Calculated properties

When Cd2MnPN4 in Amm2 (cell parameters taken from Zn2MnPN4) is calculated with r²SCAN-L, the max. atomic spin moment m_s is 3.265 μ_B.

We ran DFT-r2SCAN on CdHg3Te4 in Pmn21 (-2.25% (001) biaxial strain) and found that its strain energy is 8.668 meV/atom and its half-trace of the in-plane stress tensor (compression negative) is -1.722 GPa.